Computed values

crystal & system & theory & remark & result \\
\hline
a-Al2O3 with an OH site density of 7.2 sites/nm² & reaction tBuCOOH → O2CtBu* + H* (by O-H scission; tBuCOOH = pivalic acid), 1.11 nm² surface unit cell, gas-phase pressure of 10 Pa & transition-state theory on r2SCAN+rVV10 & this method missed its lab check on sticking probabilities; includes a surface proton's move; one patch of a glass that a learned potential made; the slab has a lower form; with estimated vibrations & log10 of the prefactor of the reaction from the adsorbed state in s⁻¹ at 250 °C 12.8; log10 of the forward rate constant from the adsorbed state (s⁻¹) at 250 °C 9.6 \\
bare W(110) & reaction HfCp(OMe)3 → Hf(C5H5)(OMe)2* + OMe* (HfCp(OMe)3 = (cyclopentadienyl)trimethoxohafnium) at a full inhibitor layer of acetylacetone (enol) (bound by Hacac → C5H7O2* + ½ H2; 2.7 per nm²), 1.48 nm² cell, gas at 10 Pa & transition-state theory on r2SCAN+rVV10 & not checked against measurements; with estimated vibrations & log10 of the prefactor of the reaction from the adsorbed state in s⁻¹ at 250 °C 8.2; log10 of the forward rate constant from the adsorbed state (s⁻¹) at 250 °C -14.1 \\
amorphous SiO2 with a methylated surface, used as a model of SiOCH, having 2.8 Si-CH3 and 1.4 OH per square nanometer & reaction Mo(MeCp)(CO)2(NO) → Mo(MeCp)(CO)(NO)* + CO (Mo(MeCp)(CO)2(NO) = dicarbonyl(methylcyclopentadienyl)(nitrosyl)molybdenum), 1.45 nm² surface unit cell, gas-phase pressure of 10 Pa & transition-state theory on r2SCAN+rVV10 & this method missed its lab check on sticking probabilities; from a constrained structure, not a true saddle; one patch of a glass that a learned potential made; the slab may have a lower form; with estimated vibrations & log10 of the prefactor of the reaction from the adsorbed state in s⁻¹ at 250 °C 12.5; log10 of the forward rate constant from the adsorbed state (s⁻¹) at 250 °C -4.2 \\
amorphous Si3N4 with 4.3 NH2 and 4.3 NH per nm² & reaction N-[C3H7Cl2Si]* + MoCl5 → N-MoCl4* + [C3H7Cl2Si]Cl at a full inhibitor layer of trichloro(propyl)silane (bound by Si(nPr)Cl3 + H* → SiC3H7Cl2* + HCl; 2.6 per nm²), less one molecule per cell,, 1.16 nm² cell, gas at 10 Pa & transition-state theory on r2SCAN+rVV10 & not checked against measurements; from a constrained structure, not a true saddle; its edge-sharing tetrahedra may be unusually reactive; one patch of a glass that a learned potential made; the slab has a lower form; with estimated vibrations & log10 of the prefactor of the reaction from the adsorbed state in s⁻¹ at 400 °C 13.2; log10 of the forward rate constant from the adsorbed state (s⁻¹) at 400 °C -6.3 \\
a-TiO2 with an OH site density of 4.1 sites/nm² & reaction Hf(OiPr)4 → Hf(OiPr)3* + OiPr* (Hf(OiPr)4 = tetraisopropoxohafnium), 1.46 nm² surface unit cell, gas-phase pressure of 10 Pa & transition-state theory on r2SCAN+rVV10 & this method missed its lab check on sticking probabilities; a lower path may exist; one patch of a glass that a learned potential made & log10 of the prefactor of the reaction from the adsorbed state in s⁻¹ at 250 °C 14.1; log10 of the forward rate constant from the adsorbed state (s⁻¹) at 250 °C 6.0 \\
bare Ru(0001) surface & reaction Hf(OtBu)4 → Hf(OtBu)3* + OtBu* (Hf(OtBu)4 = tetrakis(tert-butoxo)hafnium) at a full inhibitor layer of trimethoxy(propyl)silane (bound by Si(nPr)(OMe)3 → SiC6H15O3* + ½ H2; 1.9 per nm²), less one molecule per cell,, 1.57 nm² surface unit cell, gas-phase pressure of 10 Pa & transition-state theory on r2SCAN+rVV10 & not checked against measurements; with estimated vibrations & log10 of the prefactor of the reaction from the adsorbed state in s⁻¹ at 250 °C 11.8; log10 of the forward rate constant from the adsorbed state (s⁻¹) at 250 °C -6.1 \\
pristine TiN(100) & reaction Hf(NMe2)4 → C8H23HfN4* + H* (by C-H scission, on the surface's metal atoms; Hf(NMe2)4 = tetrakis(dimethylamido)hafnium) at a full inhibitor layer of butanethiol (bound by BuSH → C4H9S* + ½ H2; 5.6 per nm²), less one molecule per cell,, 1.78 nm² surface unit cell, gas-phase pressure of 10 Pa & transition-state theory on r2SCAN+rVV10 & not checked against measurements; from a constrained structure, not a true saddle; its electronic state is in doubt; the reference layer relaxed to a lower form; with estimated vibrations & log10 of the prefactor of the reaction from the adsorbed state in s⁻¹ at 250 °C 7.8; log10 of the forward rate constant from the adsorbed state (s⁻¹) at 250 °C -23.4 \\
hydroxylated monoclinic ZrO2(-111) with 4.5 bridging OH nm⁻² & reaction O-[C5H13O2Si]* + MoO2Cl2 → O-MoO2Cl* + [C5H13O2Si]Cl* at a full inhibitor layer of trimethoxy(propyl)silane (bound by Si(nPr)(OMe)3 + H* → SiC5H13O2* + CH4O; 2.3 per nm²), less one molecule per cell,, 1.33 nm² surface unit cell, gas-phase pressure of 10 Pa & transition-state theory on r2SCAN+rVV10 & not checked against measurements; with estimated vibrations & log10 of the prefactor of the reaction from the adsorbed state in s⁻¹ at 400 °C 13.2; log10 of the forward rate constant from the adsorbed state (s⁻¹) at 400 °C -3.3 \\
HfO2 (amorphous, 6.7 surface F per nm²) & reaction BuSH → SBu* + H* (by S-H scission; BuSH = butanethiol), 1.19 nm² surface unit cell, gas-phase pressure of 10 Pa & transition-state theory on r2SCAN+rVV10 & this method missed its lab check on sticking probabilities; includes a rearrangement of the surface; one patch of a glass that a learned potential made; the slab has a lower form; with estimated vibrations & log10 of the prefactor of the reaction from the adsorbed state in s⁻¹ at 250 °C 12.7; log10 of the forward rate constant from the adsorbed state (s⁻¹) at 250 °C 4.2 \\
bare Cu(111) & reaction [C5H9O2]* + HfCp(NMe2)3 → NMe2* + [C5H9O2]Hf(C5H5)(NMe2)2* (HfCp(NMe2)3 = (cyclopentadienyl)tris(dimethylamido)hafnium) at a full inhibitor layer of pivalic acid (bound by tBuCOOH → C5H9O2* + ½ H2; 3.4 per nm²), less one molecule per cell,, 1.48 nm² cell, gas at 10 Pa & transition-state theory on r2SCAN+rVV10 & not checked against measurements; a lower path may exist; with estimated vibrations & log10 of the prefactor of the reaction from the adsorbed state in s⁻¹ at 250 °C 12.7; log10 of the forward rate constant from the adsorbed state (s⁻¹) at 250 °C -2.1 \\
pristine Si–Co–Si trilayer-terminated CoSi2(111) & reaction BuSH → C4H8* + HS* + H* (in which further bonds part too; BuSH = butanethiol), 1.10 nm² surface unit cell, gas-phase pressure of 10 Pa & transition-state theory on r2SCAN+rVV10 & this method missed its lab check on sticking probabilities; a structure isn't fully relaxed; with estimated vibrations & log10 of the prefactor of the reaction from the adsorbed state in s⁻¹ at 250 °C 13.3; log10 of the forward rate constant from the adsorbed state (s⁻¹) at 250 °C 3.8 \\
bare Mo(110) surface & reaction [C4H4N]* + MoO2Cl2 → Cl* + [C4H4N]MoO2Cl* at a full inhibitor layer of pyrrole (bound by pyrrole → C4H4N* + ½ H2; 4.6 per nm²), 1.54 nm² surface unit cell, gas-phase pressure of 10 Pa & transition-state theory on r2SCAN+rVV10 & not checked against measurements; from a constrained structure, not a true saddle; the adsorbed precursor is ionized, so this holds only at about one per cell; with estimated vibrations & log10 of the prefactor of the reaction from the adsorbed state in s⁻¹ at 400 °C 11.5; log10 of the forward rate constant from the adsorbed state (s⁻¹) at 400 °C 5.7 \\
amorphous WO3 with 4.1 OH per nm² (a model of tungsten's native oxide) & reaction C3H9OSi* + H2 → C3H10OSi + H* at a full inhibitor layer of (dimethylamino)trimethylsilane (bound by SiMe3(NMe2) + H* → SiC3H9* + C2H7N; 2.7 per nm²), 1.46 nm² cell, gas at 10 Pa & transition-state theory on r2SCAN+rVV10 & this method missed its lab check on layers' densities and losses; one patch of a glass that a learned potential made; with estimated vibrations & log10 of the prefactor of the reaction from the adsorbed state in s⁻¹ at 250 °C 10.1; log10 of the forward rate constant from the adsorbed state (s⁻¹) at 250 °C -12.1 \\
bare NiSi(010), in the setting Pnma, whose b is the shortest axis & reaction [C5H14NSi]* + HfCl4 → Cl* + [C5H14NSi]HfCl3* at a full inhibitor layer of (dimethylamino)trimethylsilane (bound by SiMe3(NMe2) → SiC5H14N* + ½ H2; 0.9 per nm²), 1.13 nm² cell, gas at 10 Pa & transition-state theory on r2SCAN+rVV10 & not checked against measurements; the slab has a lower form; with estimated vibrations & log10 of the prefactor of the reaction from the adsorbed state in s⁻¹ at 250 °C 13.1; log10 of the forward rate constant from the adsorbed state (s⁻¹) at 250 °C -11.8 \\
amorphous Si2N2O functionalized with NH2 at 1.7/nm², OH at 3.4/nm² and NH at 3.4/nm² & reaction Hf(NMe2)4 → HfC8H24N4(H)* (in which the surface's O-H bond parts, with what it took from the surface in brackets; Hf(NMe2)4 = tetrakis(dimethylamido)hafnium), 1.18 nm² surface unit cell, gas-phase pressure of 10 Pa & transition-state theory on r2SCAN+rVV10 & this method missed its lab check on sticking probabilities; crowded by its periodic images; from a constrained structure, not a true saddle; its edge-sharing tetrahedra may be unusually reactive; one patch of a glass that a learned potential made; the adsorbed molecule has a nearly broken bond; the slab has a lower form; with estimated vibrations & log10 of the prefactor of the reaction from the adsorbed state in s⁻¹ at 250 °C 11.3; log10 of the forward rate constant from the adsorbed state (s⁻¹) at 250 °C 11.0 \\
bare Pt(111) & reaction Ru(tmm)(CO)3 → C7H5O3Ru* + H* (by C-H scission; Ru(tmm)(CO)3 = tricarbonyl(trimethylenemethane)ruthenium) at a full inhibitor layer of acetylacetone (enol) (bound by Hacac → C5H7O2* + ½ H2; 2.4 per nm²), 1.67 nm² cell, gas at 10 Pa & transition-state theory on r2SCAN+rVV10 & not checked against measurements; with estimated vibrations & log10 of the prefactor of the reaction from the adsorbed state in s⁻¹ at 250 °C 11.8; log10 of the forward rate constant from the adsorbed state (s⁻¹) at 250 °C -13.4 \\
a-Ta2O5 with an OH site density of 4.7 sites/nm² & reaction Ru(tmm)(CO)3 → Ru(tmm)(CO)2* + CO (Ru(tmm)(CO)3 = tricarbonyl(trimethylenemethane)ruthenium) at a full inhibitor layer of ethanol (bound by EtOH + OH* → C2H5O* + H2O; 4.7 per nm²), 1.27 nm² surface unit cell, gas-phase pressure of 10 Pa & transition-state theory on r2SCAN+rVV10 & not checked against measurements; a surface atom is drawn up, over an unknown barrier; from a constrained structure, not a true saddle; one patch of a glass that a learned potential made; the slab has a lower form; with estimated vibrations & log10 of the prefactor of the reaction from the adsorbed state in s⁻¹ at 250 °C 12.8; log10 of the forward rate constant from the adsorbed state (s⁻¹) at 250 °C -22.1 \\
Si(100) (2×1) reconstructed surface with every dimer atom capped by one H & reaction MoOF4 → MoOF3* + F* (opening one of the surface's Si-Si bonds), 1.18 nm² surface unit cell, gas-phase pressure of 10 Pa & transition-state theory on r2SCAN+rVV10 & this method missed its lab check on sticking probabilities; a lower path may exist; a spin crossing wasn't calculated; a structure isn't fully relaxed; an electron probably moves on adsorption; with estimated vibrations & log10 of the prefactor of the reaction from the adsorbed state in s⁻¹ at 250 °C 12.6; log10 of the forward rate constant from the adsorbed state (s⁻¹) at 250 °C 1.5 \\